Calculated properties

DFT-r2SCAN gives In on W's site in amorphous W64B20N16 (mean over sites) (remark: not checked against measurements; a learned potential made the glass) an energy of substitution with In and W chemical potentials taken from the bulk elements of 2.35 eV. ωB97X-D3(BJ) predicts that the product complex of the gas-phase silylation Al(CH3)2Cl + Si2Cl6 → Al(SiCl3)(CH3)2 + SiCl4 (singlet) has a d(Si–Cl) for the bond formed by the reaction of 2.06 Å and a Mayer bond order (MBO) of the Si–Cl bond created during the reaction of 1.07. r2SCAN+rVV10//rev-vdW-DF2 gives the reaction Ru(cyclo[C(CHCH3)CHCHCHCH])* → Ru* + cyclo[C(CHCH3)CHCHCHCH]* on Ru/Si-terminated CsCl-type RuSi(110) precovered with 12.3 Si per nm² (0.97 nm² cell) (remark: the same calculation in rev-vdW-DF2 missed its lab check on clean surfaces' barriers; the surface itself rearranges) a forward barrier Ea,fwd, referenced to the adsorbed reactant of 1.32 eV, a reverse activation barrier from the separately adsorbed products of 1.49 eV and a TS energy shift, covered minus clean surface, gas-referenced of -1.39 eV. DFT-HSE06 predicts that Ru interstitial inside the layer of free-standing monolayer 2H-WSe₂ (remark: the same atoms are lower as another defect; such sites, shapes and spins missed their lab check) has a net spin magnetic moment (q = -1) of 1 Bohr magnetons, a nearest-neighbour Ru–W distance in charge state -1 of 2.16 Å and a Bader (QTAIM) charge of the Ru atom, q = -1 of -0.14 e. RPBE//r2SCAN+rVV10 gives the reaction NH3 → NH2* + H* (dissociative adsorption) on GaN(101̄0) clean surface (0.99 nm² cell) (remark: r2SCAN+rVV10 missed its lab check on barriers) a forward reaction barrier from the adsorbed state of 0.20 eV, an apparent barrier referenced to separated reactants of -0.82 eV and an Ea,rev of 0.26 eV. DFT-HSE06 gives an O vacancy with added H and F near the interface of SiO2 on the polar faces of 4H-SiC (0.9 Å into the amorphous SiO2 from interface 1, the Si face, (0001), of 4H-SiC against SiO2) (remark: one site in one model; its depth differs with its charge) a total spin magnetisation in charge state 0 of 0.00 Bohr magnetons. r2SCAN+rVV10 predicts that EtSH adsorbed on fluorinated monoclinic ZrO2(001), with 7.5 bridging F per nm² (coverage 0.93 per nm², intact) has a substrate deformation energy E_def,sub of 0.19 eV, an adsorbate contribution to the deformation energy of 0.02 eV, an interaction energy between the distorted adsorbate and distorted surface of -1.34 eV and a change in nonlocal dispersion energy on adsorption of -0.31 eV. DFT (LDA) predicts that SrZrO₃ (perovskite, 8 f.u.) with 1 In-for-Zr and 1 Nb-for-Zr substitutions (lowest arrangement found, stress-free, space group P-1, pseudocubic axes a ≤ b ≤ c, single domain at 0 K and fixed strain) (remark: the same calculation in r2SCAN+rVV10 missed its lab check) has a directionally averaged static relative permittivity εr of 35.7, an εa(0) of 39.8, an εb(0) of 37.4 and a c-axis static dielectric constant of 29.9. DFT-HSE06 gives Ti on the Hf site paired with interstitial N in monoclinic HfO₂ (space group P2₁/c, No. 14) (net spin 0 μB at charge +3 and 1 μB at charge +2, in a metastable form at charge +2) (remark: it has rearranged away from the named sites; the host also self-traps holes; such barriers missed their lab check, and real ones can be far lower) a classical hole trapping barrier from configuration-coordinate potential energy curves, defect charge +2 before capture of 1.25 eV and a Marcus-theory energy barrier to hole capture, initial charge +2 of 1.06 eV. r2SCAN+rVV10 predicts that a 6-atom rhenium cluster supported on monolayer PtSe₂ in the 1T phase (lowest heaped or upright form) has a shortest Re-Re distance in the cluster of 2.41 Å, a minimum distance to surface Se atoms of 2.54 Å, a net atomic charge summed over the cluster, Bader method of 1.76 e, a Hirshfeld net spin population N↑ − N↓ of the cluster of 0.0 Bohr magnetons and a cluster–support adhesion energy, E_adh (gas-phase cluster fixed in the adsorbed geometry as reference, positive for binding) of 7.13 eV. DFT-r2SCAN predicts that MoP (space group P6̄m2, No. 187) (WC-type structure, in tension along [0001], other stresses relaxed) has a transverse strain along [21̄1̄0] at 15% tensile strain of -4.9 %. PBEsol ΔSCF on r2SCAN+rVV10 geometries predicts that a Ga atom (in C2H6GaO; bonded to O and C, and to 2 O of the surface) of the adsorbed product of the step O-GaEt2* + H2O → O-GaEt(OH)* + C2H6 (earlier: GaEt3 binds at O-H and loses Et as C2H6) on a-InGaZnO₄ with OH coverage of 6.9 nm⁻² (coverage 0.86 per nm²) (remark: not checked against measurements; one small patch, and a learned potential made the glass; the surface is metastable, as it has a lower form; the product may have lower forms) has a Ga 2p3/2 core-level shift (CLS) vs. gas-phase TEGa Ga bonded to 3 C of -0.81 eV. r2SCAN+rVV10 predicts that Y-doped monoclinic HfO₂ (P21/c) with Y on 6.25% of cation sites and charge-compensating vacancies on 1.56% of O sites (clamped to the polar phase's (111) plane at +3% biaxial strain, in its own lowest orientation, one quasi-random Hf30Y2O63 cell) (remark: not checked against measurements) has a ΔE relative to the polar Pca2_1 film of -43.5 meV per formula unit. ωB97X-D3(BJ) gives gaseous SeH(NHtBu)⁺ (doublet, cation of: (tert-butylamido)hydridoselenium) (remark: the ion is at best metastable) a ZPVE of 4.007 eV. PBEsol on HSE06 geometries gives Sc on the Al site paired with Si on the Al site in AlN (charge 0, spin 1/2, about C1 symmetry) a net spin magnetization summed over all Al sites of 0.38 electrons, a net spin magnetization summed over all N sites of 0.32 electrons, a net spin magnetization summed over all Sc sites of 0.28 electrons and a net spin magnetization summed over all Si sites of 0.02 electrons. r2SCAN+rVV10 gives the reaction Ni* + 2 Cl* + DME(g) → NiCl2(DME)(g) (DME = 1,2-dimethoxyethane) at the added Ni atom (originally bonded to 4 Cl) on NiCl₂(101̄4) with an extra NiCl₂ formula unit (1.44 nm² cell) (remark: not checked against measurements) an overall ΔE per removed atom of 0.00 eV.